{"formula": "La/Ta co-substituted Pca2₁ HfO₂ (La on 3.12% of cation sites, Ta on 3.12% of cation sites)", "case": "cell and ions relaxed to zero stress, single Hf₃₀LaTaO₆₄ SQS cell, single-domain state, 1 along the long axis, 3 along P measured from the fluorite phase", "xc": "HSE", "remark": "not checked against measurements", "piezoelectric modulus e33 [C/m2]": -1.40, "piezoelectric modulus e31 [C/m2]": -2.14, "piezoelectric modulus e32 [C/m2]": -1.44, "piezoelectric modulus e15 [C/m2]": -0.34, "piezoelectric modulus e24 [C/m2]": 0.56}
{"formula": "Mn-doped polar orthorhombic HfO₂ (Pca2₁) with Mn on 6.25% of cation sites and charge-compensating vacancies on 3.12% of O sites", "case": "cell and ions relaxed to zero stress, single Hf₃₀Mn₂O₆₂ SQS cell, single-domain state, 1 along the long axis, 3 along P measured from the fluorite phase", "xc": "r²SCAN", "remark": "not checked against measurements", "piezoelectric modulus e33 [C/m2]": -1.05, "piezoelectric modulus e31 [C/m2]": -1.59, "piezoelectric modulus e32 [C/m2]": -1.38, "piezoelectric modulus e15 [C/m2]": -0.25, "piezoelectric modulus e24 [C/m2]": 0.51}
{"formula": "Ca/Hf co-substituted wurtzite AlN with cation-site fractions of 25% Ca and 25% Hf", "case": "zero stress, single Al₂₄Ca₁₂Hf₁₂N₄₈ SQS, monodomain state", "xc": "HSE", "remark": "not checked against measurements", "piezoelectric modulus e33 [C/m2]": 2.57, "piezoelectric modulus e31 [C/m2]": -0.59, "piezoelectric modulus e15 [C/m2]": -0.26, "e31,eff of a substrate-clamped thin film [C/m2]": -2.47}
{"formula": "wurtzite ZnS", "case": "stress-free, single domain", "xc": "r2SCAN+rVV10", "remark": "not checked against measurements", "piezoelectric modulus e33 [C/m2]": 0.21, "piezoelectric modulus e31 [C/m2]": -0.17, "piezoelectric modulus e15 [C/m2]": -0.13, "e31,eff of a substrate-clamped thin film [C/m2]": -0.24}
{"formula": "wurtzite AlN with In on 33.3% of the cation sites", "case": "(0001) film at -3% biaxial strain, one quasi-random Al32In16N48 cell, single domain", "xc": "r2SCAN+rVV10", "remark": "not checked against measurements", "piezoelectric modulus e33 [C/m2]": 0.86, "piezoelectric modulus e31 [C/m2]": -0.78, "piezoelectric modulus e15 [C/m2]": -0.59, "e31,eff of a substrate-clamped thin film [C/m2]": -1.02}
{"formula": "Ta,N-codoped polar orthorhombic ZrO₂ (Pca2₁) with Ta on 12.5% of cation sites and N on 6.25% of anion sites", "case": "cell and ions relaxed to zero stress, single Zr₂₈Ta₄O₆₀N₄ SQS cell, single-domain state, 1 along the long axis, 3 along P measured from the fluorite phase", "xc": "HSE", "remark": "not checked against measurements", "piezoelectric modulus e33 [C/m2]": -1.31, "piezoelectric modulus e31 [C/m2]": -2.45, "piezoelectric modulus e32 [C/m2]": -1.90, "piezoelectric modulus e15 [C/m2]": -0.44, "piezoelectric modulus e24 [C/m2]": 0.73}
{"formula": "wurtzite Al0.75Sc0.25N with Be on 12.5% of the cation sites and compensating vacancies on 4.17% of the N sites", "case": "stress-free, one quasi-random Al30Sc12Be6N46 cell, single domain", "xc": "HSE", "remark": "not checked against measurements; functionals disagree widely", "piezoelectric modulus e33 [C/m2]": -0.20}
{"formula": "Tm-doped polar orthorhombic HfO₂ (Pca2₁) with Tm on 12.5% of cation sites and charge-compensating vacancies on 3.12% of O sites", "case": "cell and ions relaxed to zero stress, single Hf₂₈Tm₄O₆₂ SQS cell, single-domain state, 1 along the long axis, 3 along P measured from the fluorite phase", "xc": "HSE", "remark": "not checked against measurements", "piezoelectric modulus e33 [C/m2]": -0.56, "piezoelectric modulus e31 [C/m2]": -0.42, "piezoelectric modulus e32 [C/m2]": -0.94, "piezoelectric modulus e15 [C/m2]": 0.12, "piezoelectric modulus e24 [C/m2]": 0.59}
{"formula": "Yb-doped polar orthorhombic Hf₀.₅Zr₀.₅O₂ (Pca2₁) with Yb on 6.25% of cation sites and charge-compensating vacancies on 1.56% of O sites", "case": "cell and ions relaxed to zero stress, single Hf₁₅Zr₁₅Yb₂O₆₃ SQS cell, single-domain state, 1 along the long axis, 3 along P measured from the fluorite phase", "xc": "HSE", "remark": "not checked against measurements", "piezoelectric modulus e33 [C/m2]": -1.16, "piezoelectric modulus e31 [C/m2]": -1.56, "piezoelectric modulus e32 [C/m2]": -1.44, "piezoelectric modulus e15 [C/m2]": -0.25, "piezoelectric modulus e24 [C/m2]": 0.57}
{"formula": "Mg-doped wurtzite GaN with 12.5% cation substitution and compensating N vacancies on 4.17% of N sites", "case": "zero stress, single Ga₄₂Mg₆N₄₆ SQS, monodomain state", "xc": "r²SCAN", "remark": "not checked against measurements", "piezoelectric modulus e33 [C/m2]": 0.98, "piezoelectric modulus e31 [C/m2]": -0.46, "piezoelectric modulus e15 [C/m2]": -0.32, "e31,eff of a substrate-clamped thin film [C/m2]": -0.74}
{"formula": "wurtzite GaN with a Sc cation site fraction of 50% and every dopant column along c fully occupied", "case": "no applied stress or strain, Ga₂₄Sc₂₄N₄₈ cell, mono-domain", "xc": "GGA-PBEsol", "remark": "not checked against measurements", "piezoelectric modulus e33 [C/m2]": 2.35, "piezoelectric modulus e31 [C/m2]": -0.58, "piezoelectric modulus e15 [C/m2]": -0.21, "e31,eff of a substrate-clamped thin film [C/m2]": -2.35}
{"formula": "polar orthorhombic (Pca21) ZrO2 with Mg on 3.12% of the cation sites and Ta on 6.25% of the cation sites", "case": "stress-free, one quasi-random Zr29Ta2MgO64 cell, single domain, axis 1 the long one and 3 along the polarization as counted from fluorite", "xc": "DFT-LDA", "remark": "not checked against measurements", "piezoelectric modulus e33 [C/m2]": -1.78, "piezoelectric modulus e31 [C/m2]": -1.33, "piezoelectric modulus e32 [C/m2]": -1.71, "piezoelectric modulus e15 [C/m2]": -0.20, "piezoelectric modulus e24 [C/m2]": 0.77}
{"formula": "La,Al-codoped polar orthorhombic (Pca2_1) HfO₂ with La on 3.12% and Al on 3.12% of the cation sites and compensating vacancies on 1.56% of the O sites", "case": "cell and ions relaxed to zero stress, single Hf₃₀LaAlO₆₃ SQS cell, single-domain state, 1 along the long axis, 3 along P measured from the fluorite phase", "xc": "GGA-PBEsol", "remark": "not checked against measurements", "piezoelectric modulus e33 [C/m2]": -1.50, "piezoelectric modulus e31 [C/m2]": -1.40, "piezoelectric modulus e32 [C/m2]": -1.52, "piezoelectric modulus e15 [C/m2]": -0.20, "piezoelectric modulus e24 [C/m2]": 0.53}
{"formula": "La,Si-codoped polar orthorhombic (Pca2_1) Hf₀.₅Zr₀.₅O₂ with La on 12.5% and Si on 6.25% of the cation sites and compensating vacancies on 3.12% of the O sites", "case": "cell and ions relaxed to zero stress, single Hf₁₃Zr₁₃La₄Si₂O₆₂ SQS cell, single-domain state, 1 along the long axis, 3 along P measured from the fluorite phase", "xc": "r²SCAN", "remark": "not checked against measurements; the polar phase is strongly distorted; functionals disagree widely", "piezoelectric modulus e33 [C/m2]": 0.39}
{"formula": "wurtzite Al0.67Sc0.33N with Zn on 8.33% of the cation sites and O on 8.33% of the anion sites", "case": "stress-free, one quasi-random Al28Sc16Zn4N44O4 cell, single domain", "xc": "DFT-LDA", "remark": "not checked against measurements", "piezoelectric modulus e33 [C/m2]": 3.27, "piezoelectric modulus e31 [C/m2]": -0.85, "piezoelectric modulus e15 [C/m2]": -0.23, "e31,eff of a substrate-clamped thin film [C/m2]": -3.45}
{"formula": "Gd-doped polar orthorhombic HfO₂ (Pca2₁) with Gd on 6.25% of cation sites and charge-compensating vacancies on 1.56% of O sites", "case": "biaxially strained (-3%) (001) film, one Hf₃₀Gd₂O₆₃ special quasi-random supercell, monodomain state, direction 1 the long axis and direction 3 the polar axis, with P measured from fluorite", "xc": "DFT-LDA", "remark": "not checked against measurements; functionals disagree widely", "piezoelectric modulus e33 [C/m2]": -0.82}